| compound | space group | method | bulk modulus B0 [GPa] |
|---|---|---|---|
| TlAcS2 (thallium actinium sulfide) | No. 166 | r2SCAN+rVV10 | 43 |
| Hf-Au-Bi compound Hf6AuBi2 | No. 189 | r2SCAN | 122 |
| LaCuMg2S4 (lanthanum copper magnesium sulfide) | No. 63 | r2SCAN | 80 |
| CaEuCN2Br2 | No. 8 | r2SCAN | 44 |
| CaCuMnTe3 (calcium copper manganese telluride) | No. 11 | r2SCAN+rVV10 | 40 |
| Ba3AlP3 (barium aluminum phosphide) | No. 64 | r2SCAN+rVV10 | 45 |
| MgAl2TiO6 (magnesium aluminum titanium oxide) | No. 146 | r2SCAN | 218 |
| Y4Se2S | R-3m | r2SCAN+rVV10 | 75 |
| Ta-Nb-W compound Ta3Nb2W | No. 74 | r2SCAN | 208 |
| AlSrON | No. 29 | r2SCAN | 115 |
| ussingite (Na2AlSi3O9H) | - | r2SCAN | 55 |
| NbIrSi (niobium iridium silicide) | No. 62 | r2SCAN | 263 |